FeNi2B in Pnma, orthorhombic, under biaxial strain of +1% in the (001) plane by r2SCAN => magnetic moment per atom 0.79 Bohr magnetons per atom
Cr2OSBr2 in Pmmn, orthorhombic by PBE0 => magnetic moment per atom 1.00 Bohr magnetons per atom